We ran HSE06 on Rb2BaTa2O7 in I4/mmm and found that its calculated band gap is 3.6 eV. When PbCd2O4 in Pbam is calculated with HSE06, the calculated band gap is 1.2 eV. Experimentally, PbCd2O4 (amorphous) has an optical gap of 1.8 eV. We ran HSE06 on TlIF6 in R3 and found that its calculated band gap is 5.2 eV. When Na6TaNbSe8 in Pm is calculated with HSE06, the calculated band gap is 3.0 eV. When BrCl (bromine chloride) in P-1 is calculated with HSE06, the calculated band gap is 1.9 eV. We ran HSE06 on Tl3ScF6 in Fm-3m and found that its calculated band gap is 4.0 eV. We ran r2SCAN+rVV10 on Yb2O3 (ytterbia) in C2/m and found that its calculated band gap is 0.4 eV. Measurements on Yb2O3 (Ia-3) find a band gap of 5.22 eV. We ran PBE0 on Lu4B2O9 in P2_1/c and found that its calculated band gap is 7.3 eV.